First-principles data

Calculations on a (1 0 0)-oriented surface of tetragonal AgSn in I4/m, no. 87 (15.9 Å thick film) with LDA (remark: doubtful: it includes the strain energy of another functional's geometry) yield a surface energy of 0.84 J/m².
With SevenNet-l3i5+D3(BJ) (machine-learned potential), we obtain for a (1 1 0)-oriented surface of tetragonal Al2CO in I-42d, no. 122 (7.8 Å thick film) a surface energy of 2.15 J/m².
Calculations on a (11-20)-oriented surface of trigonal CsNaPH in P3m1, no. 156 (15.2 Å thick film) with MACE-MPA-0 (machine-learned potential) yield a surface energy of 0.29 J/m².
With HSE03+SOC, we obtain for a (1 0 0)-oriented surface of orthorhombic CaMgGe in Pnma, no. 62 (18.5 Å thick film) a surface energy of 0.84 J/m².
Calculations on a (11-20)-oriented surface of rhombohedral ordered Mg0.5Cd0.5Se0.75Te0.25 in R3m, no. 160 (8.7 Å thick film) with r²SCAN yield a surface energy of 0.38 J/m².
Calculations on a (1 0 0)-oriented surface of tetragonal La3Ni2N3P2 in I4/mmm, no. 139 (3.8 Å thick film) with HSE06 (remark: doubtful: it includes the strain energy of another functional's geometry) yield a surface energy of 1.13 J/m².
With MACE-MPA-0 (machine-learned potential), we obtain for the (001) surface of Ca2AsH in P4/nmm (8.1 Å film) a surface energy of 0.66 J/m².
Calculations on the (001) surface of Na3BrI2 in Immm (13.3 Å film) with PBEsol yield a surface energy of 0.20 J/m².
Calculations on a (11-20)-oriented surface of rhombohedral YNi4Ga2Al in R-3m, no. 166 (4.0 Å thick film) with HSE06 (remark: doubtful: it includes the strain energy of another functional's geometry) yield a surface energy of 1.63 J/m².
Calculations on a (1 1 0)-oriented surface of tetragonal SrCa2Zn3 in P4/mmm, no. 123 (5.2 Å thick film) with r2SCAN+rVV10 yield a surface energy of 0.74 J/m².
Calculations on a (1 1 0)-oriented surface of tetragonal Ta5Rh4Pt in P4/mmm, no. 123 (8.0 Å thick film) with vdW-DF3-opt1 (remark: doubtful: it includes the strain energy of another functional's geometry) yield a surface energy of 2.97 J/m².
Calculations on a (11-20)-oriented surface of rhombohedral YPt2Al in R-3m, no. 166 (6.5 Å thick film) with PBEsol yield a surface energy of 1.58 J/m².